crystal, symmetry, system, method, remark, result
"initially bare Al(110), then modified (added Br: 6.7 per nm²)", -, "recoil ejection of AlBr from the surface, kick along the outward normal to the group AlBr as a whole with ligands that it shared with its neighbours, which has 7 Al-Al, 1 Al-Br and 1 Br-Al bonds to the surface and whose Al lies 2.24 Å below the highest atom, 0.90 nm² cell at 0 K, one trajectory after a recoil of 3.651 eV", r2SCAN molecular dynamics, -, potential energy gained by the system at time 22.71 fs 0.68 eV; potential energy gained by the system at time 46.06 fs 1.07 eV; potential energy gained by the system at time 71.76 fs 1.31 eV; potential energy gained by the system at time 102.48 fs 1.50 eV; potential energy gained by the system at time 129.75 fs 1.73 eV; potential energy gained by the system at time 160.92 fs 1.85 eV
VC, Fm-3m, "interstitial F, F takes a site of C and pushes that atom out, under 1 bar each of HF and H2, if no compound forms", RPBE on rescaled r2SCAN geometries, "not checked against measurements; run without spin, though r2SCAN would give the crystal moments", base-10 logarithm of the solid solubility of fluorine at 100 °C in atoms per matrix atom -42.9; base-10 logarithm of the solid solubility of fluorine at 400 °C in atoms per matrix atom -25.5; base-10 logarithm of the solid solubility of fluorine at 800 °C in atoms per matrix atom -17.3
"Y/H co-substituted polar orthorhombic ZrO2, Y at 3.12% of the cation sublattice and H at 1.56% of the anion sublattice", -, "stress-free, one quasi-random Zr31YO63H cell, uniform polarization reversal through the tetragonal structure", r2SCAN+rVV10, -, mean anion displacement relative to the cations 0.564 Å; average dynamical charge per anion along the switching path -1.94 e
bulk crystalline LaCl3, P63/m, etch reaction LaCl3(s) + 2 H2(g) → LaH2Cl(g) + 2 HCl(g), HSE06-D3(BJ)//r2SCAN+rVV10, only r2SCAN+rVV10 has a lab check's verdict, overall reaction energy per removed atom 8.42 eV
non-crystalline In-Ga oxide of metal composition In:Ga = 1:5, -, "O atom (bonded to 1 In and 2 Ga; 3.25 Å from the defect) at an O vacancy (charge 0; the missing O was bonded to 3 Ga; nearest metals Ga at 1.5 Å, Ga at 1.8 Å, Ga at 2.4 Å, Ga at 2.9 Å and In at 3.6 Å)", LAK on r2SCAN geometries, such values missed their lab check; a learned potential made the glass, C_Q (e²qQ/h) of ¹⁷O 5.04 MHz
non-crystalline In-Zn oxide of metal composition In:Zn = 1:5, -, "In atom (bonded to 5 O; 3.38 Å from the defect) at an O vacancy with one H 2.7 Å away (charge -1; as H on metal; the missing O was bonded to 4 Zn; the metals nearest to the vacant site are Zn at 1.6 Å, Zn at 1.7 Å, Zn at 1.7 Å, Zn at 2.8 Å and Zn at 3.1 Å)", LAK on r2SCAN geometries, "such values missed their lab check, which had only other elements; a learned potential made the glass; metals trap two of the electrons, and in HSE06 such forms are almost never as stable as charge +1", C_Q (e²qQ/h) of ¹¹⁵In 362 MHz
"chlorinated monoclinic HfO2(-111), with 2.3 terminal Cl and 6.9 bridging Cl per nm²", -, "recoil ejection of HfCl from the surface, kick along the outward normal to the group HfCl as a whole, which has 5 Hf-O and 1 Hf-Cl bonds to the surface and whose Hf lies 2.30 Å below the highest atom, 1.31 nm² cell at 0 K", r²SCAN, -, mean Bader charge on the bonded O neighbors before the kick -1.28 e
the reaction CH3CH(CH2)CH3* → CH3C(CH2)CH3* + H* on Al-terminated Ni2Al3(10-11), -, -, RPBE//rev-vdW-DF2, not checked against measurements, reaction energy with each species adsorbed separately -0.02 eV
shorted capacitor of polar (Pca21) Hf0.5Zr0.5O2 (001) on Ti-ended TiN(111) and under Al(111), -, "8 cation planes thick, ordered alloy, rock-salt TiN and fcc Al strained to fit the film, abrupt single-domain model, polarization counted from cubic fluorite, polarized away from the top interface, planes counted from the interface that the polarization points away from", r2SCAN+rVV10, not checked against measurements; the top electrode is strained by up to 6.9%; an electrode reconstructed; the film became distorted at an interface, electronic density of states D(E_F) in cation layer 1 0.11 per eV per cation; electronic density of states D(E_F) in cation layer 2 0.0066 per eV per cation; electronic density of states D(E_F) in cation layer 3 0.00052 per eV per cation; electronic density of states D(E_F) in cation layer 4 0.00012 per eV per cation; electronic density of states D(E_F) in cation layer 5 0.00065 per eV per cation; electronic density of states D(E_F) in cation layer 6 0.0099 per eV per cation
H interstitial at SiO2/polar Al0.25Ga0.75N interfaces, -, "1.5 Å into the amorphous SiO2 from interface 1, the metal face, (0001), of Al0.25Ga0.75N against SiO2, bonded to 1 N at charge +1, bonded to 1 Al at charge -1", TASK, "one site in one model; a metastable level in HSE06; the H stays a proton, with its electrons on the stack's own atoms; its depth differs with its charge; the same calculation in HSE06 missed its lab check", (+1/0) charge transition level above the VBM of Al0.25Ga0.75N 2.97 eV
aqueous acid attack by H3O⁺ on cluster-modeled WO3 (WO2(OH)-OWO2OH) with hydrolytic W-O bond rupture, -, "3 further explicit waters, etchant at 1 mol/L, hydrolysis", r2SCAN-D4/SMD//B3LYP-D4, "this method missed its lab check; the metal has fewer neighbors than in many solids, so may react far more easily than its film; the metal may hold too few waters; ωB97M-V's barriers on metals are below measured ones; forms with a further bridge, which can be much lower, were left out", Gibbs energy of activation at 25 °C taken as the largest increase from the reactants or any preceding minimum 45.6 kJ mol⁻¹; lg(k/s⁻¹) per bond from Eyring theory at 25 °C and c(etchant) = 1 mol/L 4.8
"bond-breaking step CH3CH2I* → CH3CHI* + H* on fluorine-precovered molybdenum (110), 10.7 F nm⁻²", -, 1.12 nm² cell, harmonic transition-state theory on r2SCAN+rVV10//rev-vdW-DF2, "the same calculation in rev-vdW-DF2 missed its lab check on clean surfaces' barriers; the layer rearranges into a higher form than its reference, and a lower one may exist; an adsorbed state may be short-lived; the layer has a lower arrangement that the search missed", "log10(k_rev/s⁻¹) at 300 °C, per site at unit coverages 2.6"
β-Si3N4(0001) with 6.0 NH2 and 6.0 NH per nm², -, "reaction N-H* + Mg(EtCp)2 → N-Mg(EtCp)* + EtCpH (first ligand exchange), 1.50 nm² cell", transition-state theory on rev-vdW-DF2//r2SCAN+rVV10, r2SCAN+rVV10 missed its lab check on barriers, log10(k_f/s⁻¹) at 100 °C starting from the adsorbed pre-reaction complex -2.3; log10(k_f/s⁻¹) at 200 °C starting from the adsorbed pre-reaction complex 0.8; log10(k_f/s⁻¹) at 300 °C starting from the adsorbed pre-reaction complex 2.9; log10(k_f/s⁻¹) at 400 °C starting from the adsorbed pre-reaction complex 4.3
reaction IrCp(CO)2* → Ir(cyclo[CCHCHCHCH])(CO)2* + H* on Ir(111) precovered with 5.0 O per nm², -, 1.61 nm² cell, r2SCAN+rVV10//rev-vdW-DF2, the same calculation in rev-vdW-DF2 missed its lab check on clean surfaces' barriers, "transition-state energy relative to the gas-phase reactant -2.95 eV; TS energy shift, covered minus clean surface, gas-referenced 0.51 eV"
gas-phase silylation reaction MoO2I2 + SiH2Cl2 → MoO2(SiHCl2)I + HI, -, -, PW6B95-D3(BJ)//ωB97X-D3(BJ), "not checked against measurements; a species has a lower, rearranged form", molar reaction enthalpy Δ_rH at T = 298 K 117.3 kJ mol⁻¹
4H-carborundum, -, "aluminum on the silicon site adjacent to vanadium on the silicon site, 4H polytype, charge -1, spin 1/2, on the hexagonal site of Si and the quasi-cubic site of Si, about Cs symmetry, nucleus: C with 2 Si at 1.84 Å, 1 V at 1.92 Å and 1 Al at 2.00 Å, 1.92 Å from the atom with the most spin", PBEsol on HSE06 geometries, -, "isotropic HFCC for ¹³C -17.5 MHz; dipolar part of the ¹³C hyperfine interaction, (A∥ − A_iso)/2 -2.12 MHz; N↑ − N↓ in the atom's Voronoi cell -0.014 electrons"